Calculated properties

HSE06 hybrid DFT run on tetragonal YAg₈ (space group I4/mmm, #139), (110) slab, film thickness 18.6 Å (remark: doubtful: it includes the strain energy of another functional's geometry) finished: specific surface energy = 0.79 J/m^2